DFT results

crystal; symmetry; system; method; remark; result; measured
Th₃Sc₃Zr₄Pt₇Au₃Pb₇Sn₃; R3m; neutral Au vacancy (V_Au), Au-rich; r²SCAN+rVV10; -; defect formation energy 1.96 eV; -
BaMg₃Mo₆O₁₆; R3̄m; -; DFT (r2SCAN); -; E_f -2.30 eV per atom; -
LiHf₃NiPd₂AlSn₂; Imm2; start: r²SCAN; G0W0 from r²SCAN; -; "lowest direct r2SCAN+G0W0 bandgap 0.86 eV; lowest direct bandgap relative to the fundamental bandgap (one-shot GW from r2SCAN) 0.06 eV"; -
YFeSi; P4/nmm; (001) surface; DFT (r2SCAN); -; γ_surf 0.83 J/m^2; -
ZnBe₃Se₄; I4̄2m; -; hybrid DFT (HSE06); -; computed smallest valence-to-conduction band separation at the same k-point 3.52 eV; -
CeNiGa; Pnma; -; DFT (r2SCAN); the magnetic order is undecided; "largest local moment 0.74 μ_B; μ_0M_s 0.00 T; absolute DOS spin polarization at E_F 0.00 %; energetic preference for ferromagnetism over the lowest-lying alternative ordering -3 meV per magnetic atom"; -
Y₅ZnSn₃; P6₃/mcm; -; DFT (r2SCAN); -; E_f -0.78 eV per atom; -
Zr₁₉TiSnSb₁₂N₃; P312; -; DFT-PBEsol; -; E_f -0.95 eV per atom; -
AgInSiSe₄; I4̄; Ga on the Si site (Ga_Si); r²SCAN, against HSE06's band edges; -; "acceptor energy level E_A measured from the top of the valence band 0.46 eV; deepest defect energy level (above the VBM or below the CBM, whichever is closer) 0.46 eV; defect PL peak position 1.58 eV; classical energy barrier to non-radiative capture at the defect 2.62 eV"; -
KCu₃WS₄; P2₁; neutral Cu vacancy (V_Cu); DFT (r2SCAN); -; total magnetic moment change ΔM upon vacancy formation 0.59 μ_B; -
(112̄0) Pt₆AlSn₅ surface; P6̄2m; slab: large; the study of adsorption in BEEF-vdW (on RPBE's structures); -; BEEF-vdW ensemble standard deviation of the CO adsorption energy 0.14 eV; -
Nb₄ZnC₃; P6₃/mmc; -; DFT (r2SCAN); -; E_f -0.58 eV per atom; -
Hf2Zr5B4N4; P3m1; -; DFT (r2SCAN); -; volume 12.1 Å3/atom; -
Cs2Hg2I4Br2·H2O; Pc; (100) surface; r²SCAN+rVV10; -; γ_surf 0.20 J/m^2; -
α-GaO(OH); Pnma; (010) surface; HSE06, as a correction to r²SCAN+rVV10; -; "HSE06 ionisation potential (IP) 8.67 eV; hybrid-functional (HSE06) electron affinity at the most stable facet 3.00 eV"; -
NaBi3O3SICl; P21/m; -; r²SCAN+rVV10; -; "Wulff-shape surface energy Σγ_hkl A_hkl/ΣA_hkl 0.27 J/m^2; area fraction of the dominant facet family in the Wulff shape 68 %; flatness of the Wulff polyhedron 4.03; elongation of the crystal's equilibrium form 1.08; sphericity Ψ of the equilibrium particle shape 0.66; formation energy of a 5-nanometer particle -1.229 eV per atom"; -
Sr10As2Se7; P21/c; -; hybrid DFT (HSE06); -; computed smallest valence-to-conduction band separation at the same k-point 1.92 eV; -
Al₇RuSi₁₆O₄₂(O₂)₃; P1; -; r²SCAN+rVV10; -; "shear modulus 39 GPa; Young's modulus of elasticity 96 GPa"; -
ThMnB₂; Pnma; -; DFT (r2SCAN); -; "shear modulus 81 GPa; Young's modulus of elasticity 193 GPa"; -
K3NaHf2Te6; C2/m; -; r²SCAN+rVV10; -; volume 32.9 Å3/atom; -
CsTa₇Te₄; Cmmm; -; r²SCAN+rVV10; -; E_f -0.34 eV per atom; -
Fe₅Ni₃; P4/mmm; -; DFT (r2SCAN); -; net magnetization 1.96 μ_B/atom; Fe0.625Ni0.375 (alloy): saturation moment per atom = 1.914 μB (2 K, mean moment, mainly fcc)
BaSrSiO₄; Pnma; -; hybrid DFT (HSE06); -; net magnetization 0.00 μ_B/atom; -
Li₂GdSiN₃; C2/m; -; r²SCAN+rVV10; -; volume 12.4 Å3/atom; -
Co₂NiSi; F4̄3m; -; DFT (r2SCAN); -; K_0 217 GPa; -
Ti2Co3Si; P63/mmc; -; DFT (r2SCAN); -; "shear modulus 100 GPa; Young's modulus of elasticity 260 GPa"; -
antifluorite Ca₂Si; -; -; hybrid DFT (HSE06); -; computed electronic band gap 1.02 eV; Ca2Si (Pnma): band gap = 0.9 eV (298 K, from conductivity slope or optical absorption edge, not stated which)
TlErZnS3; R3m; -; r²SCAN+rVV10; -; "shear modulus 30 GPa; Young's modulus of elasticity 77 GPa"; -
(1 0 0) LiCuAl₂ surface; Fm3̄m; -; DFT (r2SCAN); -; γ_surf 0.84 J/m^2; -
LiGaSi₂N₄; I4̄; B on the Si site (B_Si); r²SCAN, against HSE06's band edges; -; "acceptor energy level E_A measured from the top of the valence band 1.70 eV; deepest defect energy level (above the VBM or below the CBM, whichever is closer) 1.70 eV"; -
(1 3 1) Na₃NbSe₄ surface; Fdd2; -; r²SCAN+rVV10; perhaps lowered by a distortion; γ_surf 0.35 J/m^2; -
(1 1 2) MgNiGa₂ surface; Cmcm; no spin; r²SCAN+rVV10; -; electron work function 4.29 eV; -